First-principles data

We ran ωB97X-D3(BJ) on the gas-phase ligand exchange Cu(acac)2 + SiH3N(CH3)2 → Cu(N(CH3)2)(acac) + SiH3OC(CH3)(CHC(CH3)(O)) (acac: acetylacetonate) and found that its Cu–O interatomic distance for the bond that reacts in the first reactant is 1.92 angstrom, its Cu-O Mayer BO (reacting bond, reactant 1) is 1.16, its Hirshfeld charge of Cu in the first reactant is 0.65 e, its second reactant's reacting Si–N bond length is 1.72 angstrom, its MBO of the reacting Si–N bond in reactant 2 is 1.11 and its silicon partial charge in reactant 2 (Hirshfeld scheme) is 0.34 e.
We ran ωB97X-D3(BJ) on the product complex of the gas-phase ligand exchange Cu(hfac)(vtms) + AlH3 → CuH(vtms) + AlH2(hfac) (singlet; hfac: hexafluoroacetylacetonate, vtms: vinyltrimethylsilane, SiC5H12) and found that its copper–oxygen distance for the bond that the reaction cleaves is 3.40 angstrom, its Mayer bond order of the reaction's scissile Cu–O bond is 0.00, its aluminum–hydrogen distance for the bond that the reaction cleaves is 1.82 angstrom, its Mayer bond order of the reaction's scissile Al–H bond is 0.46, its copper–hydrogen distance for the bond that the reaction forms is 1.62 angstrom and its Cu-H Mayer bond order (bond formed by the reaction) is 0.42.
We ran ωB97X-D3(BJ) on the product complex of the gas-phase ligand exchange Cu(acac)2 + Zn(C2H5)2 → Cu(C2H5)(acac) + Zn(C2H5)(acac) (doublet; acac: acetylacetonate) and found that its copper–oxygen distance for the bond that the reaction cleaves is 2.12 angstrom, its Mayer bond order of the reaction's scissile Cu–O bond is 0.26, its zinc–carbon distance for the bond that the reaction cleaves is 4.72 angstrom, its Mayer bond order of the reaction's scissile Zn–C bond is 0.00, its copper–carbon distance for the bond that the reaction forms is 1.96 angstrom and its Cu-C Mayer bond order (bond formed by the reaction) is 0.94.
We ran ωB97X-D3(BJ) on gaseous Cu(acac)(PF3) (name: (acetylacetonato)(trifluorophosphine)copper) and found that its Cu–O distance (center to ligand) is 1.945 angstrom, its r(Cu-P) is 2.100 angstrom, its bond angle ∠(O–Cu–O) is 97 degrees, its min ∠O-Cu-P is 131 degrees and its maximum O-Cu-P angle is 132 degrees.
We ran ωB97X-D3(BJ) on the reactant complex of the gas-phase ligand exchange Cu(acac)2 + SiH2Cl2 → Cu(acac)Cl + SiH2ClOC(CH3)(CHC(CH3)(O)) (doublet; acac: acetylacetonate) and found that its copper–oxygen distance for the bond that the reaction cleaves is 1.93 angstrom, its Mayer bond order of the reaction's scissile Cu–O bond is 1.10, its silicon–chlorine distance for the bond that the reaction cleaves is 2.05 angstrom, its Mayer bond order of the reaction's scissile Si–Cl bond is 1.11, its copper–chlorine distance for the bond that the reaction forms is 2.90 angstrom and its Cu-Cl Mayer bond order (bond formed by the reaction) is 0.08.